Calculated properties

Sc2InC (space group P63/mmc) by DFT (r2SCAN) => net magnetization 0.0 μB per atom
Na3NdBi (space group P4/nmm) by DFT (r2SCAN) => cell volume per atom 39 Å³/atom
Ge3P4 (space group Pnma), (100) slab by DFT (r2SCAN) => ionization energy 5.5 eV
KAg3Sn4Ge3Si3As12 (space group P1) by r²SCAN+rVV10 => cell volume per atom 24 Å³/atom
FeNiGe2P6 (space group C2) by hybrid DFT (HSE06) => computed band gap 0.0 eV
HgBe4Te5 (space group I-4) by HSEsol (remark: without LO-TO splitting) => ω_max(Γ) 490 1/cm
ZnTeO3 (zinc tellurite) (space group Pnma) by r²SCANh => ε∞ 4.64, lowest zone-center optical phonon frequency -24 1/cm, ω_max(Γ) with LO–TO splitting 762 1/cm
Cu3ScSe3 (space group R-3), temperature: 300, bands: hse06, carriers: electrons, doping: 19 by AMSET without the carriers' screening of phonons (r²SCAN's bands fitted to HSE06's, with spin-orbit coupling) => Seebeck coefficient calculated with AMSET at room temperature and an electron concentration of 10¹⁹ cm⁻³ -391 μV K⁻¹, AMSET-calculated power factor (PF) at room temperature, maximised over electron concentration 13.2 μW/(cm K²), peak n-type thermoelectric power factor S²σ at room temperature along the most favorable axis, from AMSET 13.5 μW/(cm K²), AMSET peak σS² along the most favourable axis divided by σS² along the least favourable axis at equal n-type doping and 300 K 1.0, peak n-type ZT at room temperature with an assumed lattice thermal conductivity 0.33
Y2WN4 (space group Pnma), (021) slab by DFT (r2SCAN) => specific surface energy 1.7 J/m^2
La2NdGa3Al2O12 (space group I41/acd) by DFT (r2SCAN) => ΔHf -3.0 eV/atom
CsInO2 (space group Pnma) by DFT (r2SCAN) => cell volume per atom 21 Å³/atom
Cs2RbHf3Ge3SbO16 (space group Cm) by r²SCANh => ΔHf -2.6 eV/atom
InGaHf2N2Cl2 (space group P-3), wavelength: 633, thickness: 10 by r²SCAN+rVV10, for the best-conducting or the mean polarisation => lowest plasmon energy (best-conducting or mean polarization) 3.34 eV
La2GeS (space group I41/amd) by DFT (r2SCAN) => net magnetization 0.0 μB per atom
K2Cu2SeS (space group P-6m2), start: HSE06 by G0W0@HSE06 => lowest direct QP gap from one-shot GW starting from HSE06 1.70 eV, smallest vertical gap relative to the band gap Eg, both from HSE06-based G₀W₀ 0.00 eV
AgHgInSe3 (space group C2221) by r²SCAN+rVV10 => net magnetization 0.0 μB per atom
rock-salt hafnium(III) nitride by r²SCAN, intrinsic part, bands filled at 300 K => r2SCAN spin Hall conductivity with spin polarization parallel to the spin current 0 ħ/e S/cm, r2SCAN SHC -122 ħ/e S/cm
YInTe4 (space group I4/mcm), (001) slab by r²SCAN+rVV10 (remark: may be polar) => specific surface energy 0.4 J/m^2
LaCr3O6 (space group C2/m), temperature: 600 by r²SCAN+U (remark: without scattering by spins) => maximum directional κL at 600 K from the r2SCAN+U phonon Boltzmann transport equation 11.74 W/m-K, average κL at 600 K without isotope scattering (r2SCAN+U, phonon BTE) 8.87 W/m-K, lattice thermal conductivity along the a axis at 600 K from the Boltzmann transport equation with r2SCAN+U 11.74 W/m-K, r2SCAN+U phonon thermal conductivity in the b direction at 600 K from the Boltzmann transport equation 8.90 W/m-K, lattice thermal conductivity along the c axis at 600 K (BTE, r2SCAN+U) 6.17 W/m-K
CdAlSiAs3 (space group C2221), start: r²SCAN by GW (G0W0@r²SCAN) => computed band gap 2.1 eV
CrKr2F10 (space group R-3m) by hybrid DFT (HSE06) => computed band gap 2.5 eV
ScHfNb4 (space group P-3m1) by DFT-PBEsol => shear modulus G 36 GPa, Young's modulus 100 GPa
skutterudite Ge3Ir2S3, (31-42) slab by r²SCAN+rVV10 => specific surface energy 1.5 J/m^2
KTh2Si6N11 (space group P4bm) by at 0 K, r²SCAN => largest clamped electro-optic coefficient 4.10 pm/V, largest product of refractive index cubed and clamped Pockels coefficient 45.4 pm/V, best-direction ratio of clamped n³r to the dielectric constant along the field 3.23 pm/V